Calculated properties

rVV10 predicts that PdNb2S4Se2 (No. 12) has an average DOS within approximately ±0.4 eV of the Fermi level of 0.187 states/eV per atom.

DFT (PBEsol) gives TiTa2 (No. 139) a V/N of 17 Å³ per atom.

r2SCAN meta-GGA gives rutile-type ZrO2 (+2% equibiaxial strain in (001)) a theoretical band-gap energy of 4.0 eV. Experiment gives unstrained ZrO2 (phase not stated) a band gap of 5.8 eV.

SevenNet-l3i5 (machine-learned potential) predicts that Mo3PdSe8 (R-3) has a bulk modulus K of 117 GPa.

HSE06+D3(BJ) predicts that NaH2N (P-421m) has a theoretical lowest direct band-gap energy E_dir of 4.283 eV.

HSE06+D3(BJ) predicts that GaAsSiS (No. 156) has a V/N of 21 Å³ per atom.

r2SCAN meta-GGA gives LuAuOS (No. 67) an electron effective mass of 0.72 m_0.

SevenNet-0 (machine-learned potential) gives Zn2Hg4TeSe5 (No. 8) a V/N of 29 Å³ per atom.